Simulation summary

Task: estimate the GGA-PBEsol result for randomly placed Ru atoms on Al sites in Ru2Al3 [I4/mmm] (3.0 per 100 lattice sites, or 5% of the Al sites, begun with parallel moments) (remark: relaxed without spin).
Answer: shortest distance from Ru to the nearest Ru 2.43 Å, shortest distance from Ru to the nearest Al 2.48 Å and shortest distance from Al to the nearest Al 2.66 Å